{"formula": "clean In0.5Ga0.5As(110) surface", "case": "etch step HF(g) → F (on 1 In) + H (on 1 As) (HF splitting its H-F bond, starting over In and As), 1.46 nm² supercell", "xc": "r2SCAN+rVV10", "remark": "the alloy is an ordered stand-in", "zero-point contribution to the activation barrier measured from the adsorbed reactant [eV]": -0.12, "ZPE correction to the transition-state energy relative to the separated reactants [eV]": -0.08, "ZPE correction to the reactant adsorption energy [eV]": 0.04, "ZPE correction to the reaction energy (separated reactants → product) [eV]": -0.01}
{"formula": "hydroxylated α-cristobalite SiO2(101) with 4.9 single silanols per nm²", "case": "reaction O-SiH(NMe2)2* + H → O-SiH(NMe2)* + HNMe2 (ligand's removal by a hydrogen atom; following O-H* + SiH(NMe2)3 → O-SiH(NMe2)2* + HNMe2; the grafted Si is bonded to one O of the surface), surface cell area 1.63 nm²", "xc": "rev-vdW-DF2//r2SCAN+rVV10", "remark": "not checked against measurements; the saddle covers only part of the step", "barrier height referenced to the adsorbed state [eV]": 0.29, "ETS relative to separated reactants [eV]": 0.16, "ΔE‡_rev (adsorbed products) [eV]": 0.08, "overall reaction barrier, maximum energy rise from any state to a subsequent state, including product desorption [eV]": 0.29}